Simulation summary

GaF3(01-12) at its fivefold site, reaction Ga* + 3 F* + HNMe2(g) → Ga vacancy + GaF2(NMe2)(g) + HF(g) at a top Ga atom (originally bonded to 5 F), 2.01 nm² cell by rev-vdW-DF2//r2SCAN+rVV10 (remark: r2SCAN+rVV10 missed its lab check on which materials etch) -> overall reaction energy per atom removed 3.92 eV
periodic bulk crystal of In2O3 (space group Ia-3), etch reaction 1/2 In2O3(s) + 3 CH3OH(g) → In(OCH3)3(g) + 1.5 H2O(g) by RPBE//r2SCAN+rVV10 (remark: only r2SCAN+rVV10 has a lab check's verdict) -> overall reaction energy per atom removed 1.62 eV